{"formula": "Bi3GaO36Ta12", "sg": "Cm", "case": "non-spin-polarized", "xc": "r²SCANh", "density [g/cm^3]": 8.34}
{"formula": "CuHf4N3", "sg": "R-3m", "xc": "r²SCAN", "density [g/cm^3]": 12.95, "E_compound − E_competing phases [meV atom⁻¹]": 81, "atomisation energy per atom [eV per atom]": 6.94, "electronic density of states at the Fermi level N(EF) [per eV per atom]": 0.25}